DFT results

r2SCAN+rVV10, against HSE06's band edges predicts that P on Te's site in Mg2CdBe2Te5 (C2) has a phosphorus acceptor ionization energy of 0.52 eV and an ionization energy of the deepest defect level, measured from the nearer band edge of 0.52 eV.